Calculated properties

At the ωB97X-D3(BJ) level, gaseous WOCl3 (name: trichlorooxotungsten) shows a lowest Hirshfeld spin population on one Cl atom of 0.04 and a highest Hirshfeld spin population on one Cl atom of 0.11.